First-principles data

Formula; Case; Theory; Quadrupole coupling eQVzz/h of ¹¹B [MHz]; Net spin on the atom (in its Voronoi cell) [electrons]
cubic boron nitride; carbon–carbon defect pair (C_B–C_B), charge +1, spin 1/2, about Cs symmetry, nucleus: B with 4 N at 1.54 to 1.60 Å, 2.55 Å from the atom with the most spin, mean of 2 alike; r2SCAN on HSE06 geometries; 0.52; 0.009